Computed values

Formula & Space group & Case & Theory & Remark & Result \\
\hline
β-Si$_{3}$N$_{4}$(0001) (NH$_{2}$: 6.0 nm⁻², NH: 6.0 nm⁻²) & - & band of the N-H stretch of weakly hydrogen-bonded NH2 bonded to Hf and Si (the lower in wavenumber of 2 such; one mode per cell) at the reacting site after the step N-H* + HfI4 → N-HfI3* + HI, 1.5 nm² per periodic cell & rev-vdW-DF2 & such values missed their lab check in r2SCAN+rVV10; the product may have lower forms & harmonic frequency 3161 cm⁻¹ \\
α-cristobalite SiO$_{2}$(101) surface with 4.9 single silanol groups per nm² & - & band of the bend of OH bonded to Hf and Si (one mode per cell) at the reacting site after the step O-HfCl3* + H2Se → O-HfCl2(SeH)* + HCl (earlier: HfCl4 binds at O-H and loses Cl as HCl), 1.6 nm² per periodic cell & GGA-PBEsol & such values missed their lab check in r2SCAN+rVV10; the product may have lower forms & harmonic frequency 1132 cm⁻¹ \\
H-terminated Si(110) (apart from the reaction site) & - & band of the Ge-C stretch of CH3 bonded to Ge (one mode per cell) at the reacting site before the step CH3* + H* → CH4(g) (at two bonded surface atoms (Ge-CH3 and Ge-H)), 1.3 nm² per periodic cell & GGA-PBEsol & - & harmonic frequency 558 cm⁻¹ \\
clean Ir(111) surface & - & band of the C-C stretch of CH3 bonded to C (mixed with the bend of CH bonded to two C and Ru; one mode per cell) at the reacting site after the step Ru(EtCp)2 → C14H17Ru* + H* (Ru(EtCp)2 dissociates at a C-H bond of an ethyl's CH3), 1.0 nm² per periodic cell & GGA-PBEsol & such values missed their lab check in r2SCAN+rVV10; the product may have lower forms & harmonic frequency 964 cm⁻¹ \\
clean Ru(0001) surface & - & band of the skeletal bend at Si bonded to three F and two Ru (mixed with the symmetric Ru-Si stretch of Si bonded to three F and two Ru; the higher in wavenumber of 2 such; one mode per cell) at the reacting site before the step F* + SiF3* → SiF4 (earlier: SiF4 dissociates at its bond to F), 1.0 nm² per periodic cell & GGA-PBEsol & such values missed their lab check in r2SCAN+rVV10 & harmonic frequency 429 cm⁻¹ \\
hydroxylated monoclinic HfO2(-111), with 2.3 terminal OH and 2.3 bridging OH per nm² & - & band of the Hf-O stretch of OH bonded to Hf (one mode per cell) at the reacting site before the step O-H* + Si(nPr)Cl3 → O-Si(nPr)Cl2* + HCl, 1.3 nm² cell & rev-vdW-DF2 & such values missed their lab check in r2SCAN+rVV10; less sure, as it couples to atoms that were held & harmonic frequency 517 cm⁻¹ \\
2H-WSe2 & P63/mmc & P on Se's site next to a vacancy of Se, 2H polytype, at the measured lattice, charge -1, C1 symmetry, local vibrational mode: the highest of 3 & GGA-PBEsol & - & harmonic vibrational frequency 367 cm⁻¹ \\
diamond-cubic Ge & - & C–H complex (C$_{Ge}$–H$_{i}$), at the measured lattice, charge 0, C3v symmetry, local vibrational mode: the 2nd highest of 4, a bend or wag of H across its bond to C, 2-fold degenerate & r2SCAN meta-GGA & - & harmonic vibrational frequency 939 cm⁻¹; harmonic vibrational frequency (64-site supercell, single k-point) 939 cm⁻¹; harmonic LVM frequency ω after D-for-H substitution at the defect 701 cm⁻¹; harmonic LVM frequency (defect carbon as ¹³C instead of ¹²C) 936 cm⁻¹ \\
wurtzite BeO & P6$_{3}$mc & B–B complex (B$_{Be}$–B$_{Be}$), charge 0, C1 symmetry, local vibrational mode: the highest of 2, mainly a stretch of O-B & RPBE at r²SCAN's lattice & its lab check passed, but had no case like this & harmonic vibrational frequency 1185 cm⁻¹ \\
surface-hydroxylated α-Al$_{2}$O$_{3}$(0001) with bridge-bonded OH at an areal density of 15.3 nm⁻² & - & band of the O-H stretch of hydrogen-bonded OH bonded to two Al (the 3rd highest in wavenumber of 4 such; one mode per cell) at the reacting site after the step O-H* + (O)2HfCl2* → (O)3HfCl* + HCl (earlier: HfCl4 binds at O-H and loses Cl as HCl, then the grafted group loses Cl as HCl to another O-H), 1.4 nm² per periodic cell & GGA-PBEsol & such values missed their lab check in r2SCAN+rVV10; the product may have lower forms & harmonic frequency 3519 cm⁻¹ \\
w-AlN & - & B–Ca complex (B$_{Al}$–Ca$_{Al}$), charge -1, Cs symmetry, local vibrational mode: the highest of 3, mainly a stretch of N-B & HSE06 at r²SCAN's lattice & - & harmonic vibrational frequency 1133 cm⁻¹ \\
bare Rh(111) & - & band of the rock of CH3 bonded to N (the 3rd highest in wavenumber of 3 such; one mode per cell) at the reacting site after the step SiMe3(NMe2) → SiMe3* + NMe2*, 1.0 nm² cell & rev-vdW-DF2 & such values missed their lab check in r2SCAN+rVV10; the product may have lower forms & harmonic frequency 1033 cm⁻¹ \\
alpha-GaN & - & Si–vacancy complex (Si$_{Ga}$–V$_{Ga}$), charge 0, C1 symmetry, local vibrational mode: the 2nd highest of 7, mostly of atoms other than the defect's Si & r2SCAN meta-GGA & the ground state's spin is unsure; may lie within the host's longitudinal optical band & harmonic vibrational frequency 762 cm⁻¹; harmonic vibrational frequency with silicon-30 substituted for the defect's silicon-28 atom 760 cm⁻¹; harmonic frequency ω with nitrogen-15 substituted for one nitrogen-14 atom at a distance of 1.80 Å from the defect's silicon 756 cm⁻¹ \\
zinc-blende GaAs & F-43m & Si on As's site next to Te on As's site, charge 0, Cs symmetry, local vibrational mode: the 2nd highest of 3 & RPBE at r²SCAN's lattice & - & harmonic vibrational frequency (64-site supercell, single k-point) 405 cm⁻¹ \\
4H-SiC & - & Mg replacing Si neighboring vanadium replacing Si, 4H polytype, charge 0, Cs symmetry, local vibrational mode: the highest of 3, mostly of atoms other than the defect's Mg, in a phonon gap & HSE06 at r²SCAN's lattice & its lab check passed, but had no case like this & harmonic vibrational frequency (96-site supercell, single k-point) 702 cm⁻¹ \\
hexagonal La2O3 & P-3m1 & Al on La's site next to Al on La's site, charge 0, Ci but nearly C2h symmetry, local vibrational mode: the 3rd highest of 7 & r2SCAN meta-GGA & its lab check passed, but had no case like this & harmonic vibrational frequency 715 cm⁻¹ \\